Calculated properties

Formula; Space group; System; Functional; Remark; Surface formation energy [J/m2]
elemental rhodium(001) surface; Fm-3m, #225; t_film = 13.2 Å; optB88-vdW; doubtful: it includes the strain energy of another functional's geometry; 2.64
Sc₂AsSe(11-20) surface; R-3m, #166; t_film = 3.8 Å; r2SCAN meta-GGA; -; 1.08
Na₃BrI₂(010) surface; Immm, #71; t_film = 9.4 Å; rSCAN; doubtful: it includes the strain energy of another functional's geometry; 0.13
BSi₂As(110) surface; I-42d, #122; t_film = 7.2 Å; r2SCAN meta-GGA; -; 1.68
GaMg(11-20) surface; P-6m2, #187; t_film = 7.9 Å; vdW-DF2; doubtful: it includes the strain energy of another functional's geometry; 0.57
ZnSr₂NAs(100) surface; P2₁/m, #11; t_film = 19.5 Å; TM; doubtful: it includes the strain energy of another functional's geometry; 0.69
SrMgSe2; R-3m; (11-20) surface, 10.3 Å film; PBEsol+D3; -; 0.96
Fr2KYBr6; Fm-3m; (110) surface, 12.4 Å film; PET-MAD-S 1.6+D3(BJ) (machine-learned potential); -; 0.21
discandium trisulfide(010) surface; C2/c, #15; t_film = 21.7 Å; GGA-PBEsol; -; 0.54
NbScSr₂O₆(010) surface; P2₁/c, #14; t_film = 5.7 Å; optPBE-vdW; doubtful: it includes the strain energy of another functional's geometry; 1.24
AlNiSc₂(110) surface; P4/mmm, #123; t_film = 4.5 Å; SevenNet-0 (machine-learned potential); -; 1.22
ordered Hg₀.₈Zn₀.₂S(100) surface; I-4m2, #119; t_film = 6.1 Å; r2SCAN meta-GGA; doubtful: it includes the strain energy of another functional's geometry; 0.32
In₂Ir₂La(100) surface; I4/mmm, #139; t_film = 6.4 Å; BEEF-vdW; doubtful: it includes the strain energy of another functional's geometry; 1.03
LiAlSi2O6; C2/c; (001) surface, 4.9 Å film; HSE06 hybrid DFT; -; 1.48
ZrYB₄(11-20) surface; P6/mmm, #191; t_film = 4.8 Å; PET-MAD-S 1.6 (machine-learned potential); -; 2.75
Fe₄MoTa(10-10) surface; P-3m1, #164; t_film = 12.1 Å; r2SCAN meta-GGA; doubtful: it includes the strain energy of another functional's geometry; 2.70
NpAsTe(100) surface; P4/nmm, #129; t_film = 10.1 Å; MACE-MPA-0 (machine-learned potential); -; 0.90
GaRhV₂(100) surface; I4/mmm, #139; t_film = 10.3 Å; HSEsol; doubtful: it includes the strain energy of another functional's geometry; 2.70
Al₃Ni₇(010) surface; C2/m, #12; t_film = 7.3 Å; optPBE-vdW; doubtful: it includes the strain energy of another functional's geometry; 2.16
ordered Zr₀.₄Ti₀.₆N(010) surface; Immm, #71; t_film = 6.6 Å; r²SCAN+SOC; doubtful: it includes the strain energy of another functional's geometry; 1.48
Cu₂BaP₄(010) surface; Fddd, #70; t_film = 10.0 Å; HSE12s; doubtful: it includes the strain energy of another functional's geometry; 0.71
V₃C(100) surface; Pmmn, #59; t_film = 6.2 Å; r2SCAN meta-GGA; doubtful: the run may have ended in a false, metastable or unconverged electronic or spin state; 2.65
MgAu4CuAl2; R-3m; (10-10) surface, 6.4 Å film; r2SCAN meta-GGA; doubtful: the cells may differ in a second way, such as a distortion that only some of them made, so their differences needn't come from the stated change; 0.99
YScO2; R-3m; (11-20) surface, 10.6 Å film; r²SCAN+D3(BJ)-ATM; doubtful: it includes the strain energy of another functional's geometry; 1.28
Ga₃Pd(100) surface; Cmcm, #63; t_film = 5.1 Å; PET-MAD-S 1.6 (machine-learned potential); -; 0.93
CuAuF₆(010) surface; P2₁/c, #14; t_film = 11.0 Å; r2SCAN meta-GGA; -; 0.50
ZnCaSbH(11-20) surface; R-3m, #166; t_film = 6.5 Å; HISS+SOC; doubtful: it includes the strain energy of another functional's geometry; 0.56
NiBa₂F₆(10-10) surface; P-3m1, #164; t_film = 9.9 Å; r2SCAN meta-GGA; -; 0.71
Cu₂PuSi₂(100) surface; I4/mmm, #139; t_film = 7.9 Å; GGA-PBEsol; not the ground state; 1.85
AgMg₂BaSi(100) surface; I4mm, #107; t_film = 6.8 Å; HSE06 hybrid DFT; doubtful: it includes the strain energy of another functional's geometry; 0.86
FeCo(110) surface; Pm-3m, #221; t_film = 9.9 Å; GGA-PBEsol; -; 2.61
Ti4C3O; R-3m; (11-20) surface, 4.6 Å film; MACE-MPA-0 (machine-learned potential); -; 3.24